DFT-HSE06 predicts that BaSrSn3O8 (Cm, no. 8) (remark: doubtful: it includes the strain energy of another functional's geometry) has an enthalpy of mixing ΔH_mix from the C2/m end members Ba2Sn3O8 and Sr2Sn3O8 of 7.261 meV per atom. DFT-HSE06 gives a neutral copper interstitial in Ca6Au5Cu (Cmmm, no. 65) (pure-element reservoirs, 36-atom supercell) (remark: doubtful: it includes the strain energy of another functional's geometry) a formation energy E_f of 1.22 eV. DFT-r2SCAN gives AgIn3Sn2S8 (R3m) a DOS within ~0.4 eV of EF of 0.083 states/eV per atom. optPBE-vdW predicts that Cs2InCrI6 (Fm-3m, no. 225) (remark: not the ground state; doubtful: it includes the strain energy of another functional's geometry) has an enthalpy of formation of -1.22 eV atom⁻¹.